Calculated properties

a-SnO2, reaction Sn-O + NH3 → Sn-NH2 + H-O of one molecule with one Sn-O bond, for one 2.04 Å Sn–O bond selected for low product energy, attacked Sn coordinated by 6 O, leaving O by 2 Sn, Sn–O–Sn angle 141°
functional: r2SCAN on r2SCAN+rVV10 geometries
remark: barely checked against measurements; a learned potential made the glass; other bonds change too; probably about 0.2 eV too low, to judge by coupled cluster on molecules; the search is unsure in glasses with a metal
barrier height ΔE‡ relative to the infinitely separated molecule and glass: 0.69 eV
activation energy relative to the molecule's lowest-energy state next to the bond: 0.15 eV

InN(0001) with H background coverage around the reaction site, reaction C2H5* + H* → C2H6(g) (recombinative desorption) at two neighbouring top atoms (In-C2H5 and In-H), three out of four top-layer atoms carry H, 1.30 nm² simulation cell
functional: rev-vdW-DF2//r2SCAN+rVV10
remark: not checked against measurements; its electronic state is in doubt
energy change of reaction, final state = separated products: 0.25 eV
surface reaction energy excluding product desorption: -0.04 eV
desorption energy of the gaseous product: 0.29 eV

wurtzite GaN, V(N)–In(Ga) center, charge 0, spin 1/2, about Cs symmetry, nucleus: N with 4 Ga at 1.94 to 1.96 Å, 1.95 Å from the atom with the most spin, mean of 2 alike
functional: r2SCAN on HSE06 geometries
CQ(¹⁴N): 0.35 MHz
site spin magnetisation (Voronoi-cell integration): 0.023 electrons

solid Cr(tBu-amd)2(C4H6N3) (C4H6N3 has SMILES Cc1n[n-]c(C)n1), molecular solid, space group: C2/c, formula units per primitive cell: 2
functional: rev-vdW-DF2
remark: this method missed its lab check on differences between like compounds
zero-point energy change on sublimation: -4.4 kJ/mol